First-principles data

Within r²SCAN+rVV10, KPrCdTe3 (#63) is found to have an E_form of -1.27 eV atom⁻¹.
Within r²SCAN+rVV10, HoAgBi2 (#129) is found to have an E_form of -0.51 eV atom⁻¹.
NdBiOS2 (#129) was studied in vdW-DF3-opt2, where its E_form equals -1.81 eV atom⁻¹.
Within DFT (r2SCAN), Cr2GeC MAX phase is found to have an E_form of -0.04 eV atom⁻¹.